DFT results

Indium-site tin (site 1 of 3) in In3AlO6 (R3) (substitution level 1/12) was studied in PW91 (remark: doubtful: it includes the strain energy of another functional's geometry), where its substitution energy equals 0.90 eV.
Within PBE+D3(BJ), Br substituting for Se (site 1 of 4) in Mo3NbS4Se4 (P3m1) (1 in 12) is found to have a substitution energy of 0.60 eV.